Calculated properties

compound  space group  system  theory  remark  result
AsS2  P21  Fe at the S position (site 4 of 8), site fraction 1/16  DD-RSH-CAM  -  total magnetic moment per cell 2 μB
Al6BP7  R3m  neutral P self-interstitial, supercell of 42 atoms  PBEsol+D3(BJ)  doubtful  total magnetic moment per cell 0.125 μB; largest single-site spin moment (m_max) 0.013 μB
Cd3BeMg2Te6  P3m1  Sb at the Te position (site 3 of 6), Sb doping level: 16.7%  WC  doubtful  total magnetic moment per cell 0.042 μB; largest single-site spin moment (m_max) 0.014 μB
3R-AlCuO2  -  Zr at the Cu position, site fraction 1/16  DFT-PBEsol  doubtful: the moment doesn't fit the electron count, so bands are partly filled on this k-mesh  total magnetic moment per cell 1.25 μB; largest single-site spin moment (m_max) 0.269 μB